- EuICl [P4/nmm]: r2SCAN+U, with Eu²⁺ and U = 5 eV lowest-lying empty 4f level position calculated with r2SCAN + Hubbard U 11.0 eV, position of the highest occupied 4f level (r2SCAN+U) 0.5 eV
- EuGaBS4 [Ama2]: r2SCAN+U, with Eu²⁺ and U = 5 eV lowest-lying empty 4f level position calculated with r2SCAN + Hubbard U 10.8 eV, position of the highest occupied 4f level (r2SCAN+U) 0.3 eV
- Eu2(PO4)Cl [R3m]: r2SCAN+U, with Eu²⁺ and U = 5 eV lowest-lying empty 4f level position calculated with r2SCAN + Hubbard U 12.6 eV, position of the highest occupied 4f level (r2SCAN+U) 2.1 eV
- Eu3Cu2P2N [R-3m]: r2SCAN+U, with Eu²⁺ and U = 5 eV lowest-lying empty 4f level position calculated with r2SCAN + Hubbard U 9.3 eV, position of the highest occupied 4f level (r2SCAN+U) -0.6 eV